First-principles data

Calculations on anosovite-type Ta3N5 with r²SCAN yield an ε(0) of 42.6. Calculations on RbH2I [Pmmn, orthorhombic] with SevenNet-0+D3(BJ) (machine-learned potential) (remark: doubtful: it relaxed to a cell whose proportions differ from the given one's by over 8%) yield a formation enthalpy of -0.86 eV per atom. With r2SCAN+D3(BJ), we obtain for GeSeS [P2/m] a formation enthalpy of -0.26 eV per atom. Calculations on InCo2Y2 [Immm, orthorhombic] with MACE-MPA-0 (machine-learned potential) yield a maximum zone-centre vibrational frequency of the computational cell of 231.5 cm⁻¹. With GGA-PBEsol, we obtain for Zn2IrSr [R3m, rhombohedral] a c13 of 22.38 GPa, a c33 of 95.06 GPa, a c44 of 14.16 GPa, a direction-averaged Drude plasma frequency of 4.006 eV, a ħω_p,ab of 4.522 eV and a ħω_p,c of 2.691 eV. With PET-OMat-S (machine-learned potential), we obtain for AlGa2PSb2 [P3m1, trigonal] (-1.5% [1-100] uniaxial strain) a strain energy per atom of 1.461 meV/atom and a stress along the uniaxial loading direction (positive for tension) of -1.165 GPa. Calculations on L21 InAu2Y with HISS yield a computed energy gap of 0.00 eV. With r²SCAN, we obtain for ε-NiIn [P6/mmm] a D(E) averaged from about 0.2 eV below to about 0.2 eV above E_F of 0.474 states/eV per atom, a direction-averaged Drude plasma frequency of 5.167 eV, a ħω_p,ab of 2.969 eV, a ħω_p,c of 7.903 eV, a ρ_0λ averaged over transport directions of 13.35 10⁻¹⁶ Ω m² and a ρλ perpendicular to the c-axis of 33.07 10⁻¹⁶ Ω m². Calculations on InGa3Al2P6 [C222] with GGA-PBEsol yield a directional harmonic mean hole mass ⟨1/m_h*⟩⁻¹ of 0.269 m₀, a polycrystalline shear modulus in the Voigt-Reuss-Hill approximation of 45.91 GPa, an isotropic Young's modulus in the Voigt–Reuss–Hill (VRH) scheme of 116.1 GPa, a Hill-averaged Poisson ratio of 0.264 and an empirical Vickers hardness estimate of 6.932 GPa. Calculations on InRu2LuY2 [I4/mmm, tetragonal] with r2SCAN+SOC yield a V/N of 21.4 Å3/atom. Calculations on AuBr3 [R-3m, rhombohedral] with r²SCAN yield a computed energy gap of 0.00 eV. Calculations on AgSrAsO4 [Cmcm, orthorhombic] with r2SCAN+D3(BJ) yield a conduction-band effective mass of 0.37 m₀.